Calculated properties

DFT (r2SCAN) predicts that LaRhB [P4/nmm] has a density of 6.92 g/cm³, an energy above competing phases of 162 meV/atom, a cohesive energy of 5.78 eV/atom and a states at Fermi level of 0.54 per eV per atom.